r2SCAN gives Cu substituting for Co at the coincidence interface of Si-terminated CoSi2(111) with Si-terminated 3C-SiC(111) (substituting for Co 1.9 Å from the interface plane, one solute atom per 1.10 nm², matched at 9:13 surface cells, rotated by 13.9°, SiC strained by 1.5% and 1.5%) (remark: not checked against measurements; an idealized interface, with no sites tried inside the SiC) an impurity segregation energy with respect to a substitutional lattice site in bulk CoSi2 (negative if bound) of -0.28 eV. r2SCAN predicts that Ni-for-Si substitution at the Σ5 (310)[001] STGB of fluorite CoSi2 (Si substitutional site, 0.2 Å off the boundary plane, 1 solute/0.89 nm²) (remark: not checked against measurements) has an impurity segregation energy with respect to a substitutional lattice site in bulk CoSi2 (negative if bound) of -1.07 eV.